DFT results

The Mg-H pair (Mg_B–H_i) in cubic BN (charge -1, spin 1/2, about C3v symmetry, nucleus: H with 3 B at 1.61 Å, 1 Mg at 1.67 Å and 3 N at 1.83 Å, part of the defect and with the most spin) was studied in PBEsol on HSE06 geometries (remark: this charge is never the stable one), where its A_iso(¹H) equals 1137 MHz, its electron–nuclear dipolar coupling A_dip of ¹H (A∥ = A_iso + 2A_dip) equals 1.10 MHz and its atomic spin population (Voronoi partitioning) equals 0.446 electrons.